Simulation summary

Calculations on ThIrSb (space group P-62m) with hybrid DFT (HSE06) yield a calculated VBM–CBM gap of 0.0 eV.
With r²SCAN+rVV10, we obtain for ThSeS (space group Pnma) a calculated VBM–CBM gap of 0.8 eV.
Calculations on ErGeNbO6 (space group No. 149) with hybrid DFT (HSE06) (remark: 4f levels left out) yield a calculated VBM–CBM gap of 4.7 eV.
With hybrid DFT (HSE06), we obtain for Rb2TlLuF6 (space group No. 225) a calculated VBM–CBM gap of 5.7 eV.
Calculations on KBaP (space group No. 216) with hybrid DFT (HSE06) yield a calculated VBM–CBM gap of 1.8 eV.
With hybrid DFT (HSE06), we obtain for (HF)4(NO2F) (space group No. 1) a calculated VBM–CBM gap of 6.8 eV.
Calculations on CsBiCl2F2 (space group No. 63) with hybrid DFT (HSE06) yield a calculated VBM–CBM gap of 5.2 eV.
With hybrid DFT (HSE06), we obtain for Pb5Te4Se (space group No. 166) a calculated VBM–CBM gap of 1.0 eV.